Simulation summary

DFT-HSE06 run on cubic Cr2Pt in Fd-3m finished: Poisson's ratio (Hill average) = 0.355, longitudinal speed of sound in a polycrystal = 5.474 km/s, transverse speed of sound in a polycrystal = 2.597 km/s, elastic Debye temperature = 376.1 K
DFT-PBEsol run on cubic Ca4Co in Pm-3m finished: Poisson's ratio (Hill average) = 0.251, longitudinal speed of sound in a polycrystal = 4.636 km/s, transverse speed of sound in a polycrystal = 2.673 km/s, elastic Debye temperature = 277.6 K